DFT results

With WC, we obtain for MnPPd$_5$ (No. 123) (remark: doubtful: it includes the strain energy of another functional's geometry) a formation energy of -0.40 eV/atom.